Calculated properties

Cleavage on the (111) plane of AlAs [F-43m] (cleaved between atomic layers 2.46 Å apart, one surface Al-terminated and the other As-terminated) was studied in r²SCAN (remark: may depend on the slab's thickness), where its unrelaxed cleavage energy at full separation equals 3.142 J/m^2. Within r²SCAN, cleavage through a sheet of P on Si sites in the (111) plane of CoSi2 [Fm-3m] (fluorite-type structure, 2.05 P per nm² (1 per 4 primitive surface cells), charge-neutral cell, cleaved between atomic planes 1.53 Å apart, Si-terminated on both sides) is found to have an unrelaxed separation energy at an opening displacement of 0.25 Å of 0.410 J/m^2, an unrelaxed separation energy at an opening displacement of 0.4 Å of 0.838 J/m^2, an unrelaxed separation energy at an opening displacement of 0.45 Å of 0.983 J/m^2, an unrelaxed separation energy at an opening displacement of 0.65 Å of 1.535 J/m^2, an unrelaxed separation energy at an opening displacement of 0.9 Å of 2.109 J/m^2 and an unrelaxed separation energy at an opening displacement of 1.4 Å of 2.767 J/m^2. Within r²SCAN, cleavage on the (111) plane of Cu3Pd [Pm-3m] (L12, cleavage-plane spacing 2.12 Å, symmetric Cu/Pd mixed termination) is found to have an unrelaxed separation energy at an opening displacement of 0.15 Å of 0.109 J/m^2, an unrelaxed separation energy at an opening displacement of 0.3 Å of 0.367 J/m^2, an unrelaxed separation energy at an opening displacement of 0.45 Å of 0.685 J/m^2, an unrelaxed separation energy at an opening displacement of 0.6 Å of 1.010 J/m^2, an unrelaxed separation energy at an opening displacement of 0.8 Å of 1.413 J/m^2 and an unrelaxed separation energy at an opening displacement of 1.05 Å of 1.835 J/m^2. Within r²SCAN, cleavage on the (0001) plane of AlCV2 [P63/mmc] (Mₙ₊₁AXₙ structure, interlayer cut at an interplanar distance of 2.15 Å, with V and Al terminations on the two faces) (remark: r2SCAN probably overstates the clean faces' magnetism) is found to have an unrelaxed separation energy at an opening displacement of 0.15 Å of 0.118 J/m^2, an unrelaxed separation energy at an opening displacement of 0.3 Å of 0.416 J/m^2, an unrelaxed separation energy at an opening displacement of 0.45 Å of 0.820 J/m^2, an unrelaxed separation energy at an opening displacement of 0.6 Å of 1.277 J/m^2, an unrelaxed separation energy at an opening displacement of 0.69 Å of 1.562 J/m^2 and an unrelaxed separation energy at an opening displacement of 0.8 Å of 1.909 J/m^2. Within r²SCAN, cleavage through a sheet of S on Cu sites in the (111) plane of Cu [Fm-3m] (S coverage 6.03 atoms nm⁻² or 1 per 3 primitive 1×1 cells, no net cell charge, cleavage through a 2.06 Å interlayer gap) is found to have an unrelaxed separation energy at an opening displacement of 0.25 Å of 0.158 J/m^2, an unrelaxed separation energy at an opening displacement of 0.45 Å of 0.387 J/m^2, an unrelaxed separation energy at an opening displacement of 0.65 Å of 0.623 J/m^2, an unrelaxed separation energy at an opening displacement of 0.9 Å of 0.887 J/m^2, an unrelaxed separation energy at an opening displacement of 1.4 Å of 1.278 J/m^2 and an unrelaxed separation energy at an opening displacement of 2.2 Å of 1.577 J/m^2. Within r²SCAN, cleavage on the (111) plane of TaN [Fm-3m] (cut between atomic planes 1.27 Å apart, with Ta outermost on one side and N on the other) (remark: in r2SCAN the structure is unstable, or nearly so, even before it's strained) is found to have an unrelaxed separation energy at an opening displacement of 0.15 Å of 0.154 J/m^2, an unrelaxed separation energy at an opening displacement of 0.3 Å of 0.544 J/m^2, an unrelaxed separation energy at an opening displacement of 0.45 Å of 1.091 J/m^2, an unrelaxed separation energy at an opening displacement of 0.6 Å of 1.716 J/m^2, an unrelaxed separation energy at an opening displacement of 0.8 Å of 2.555 J/m^2 and an unrelaxed separation energy at an opening displacement of 1.05 Å of 3.465 J/m^2.